- AlB2N3 [P63/mmc]: HSE06 computed band gap 3.65 eV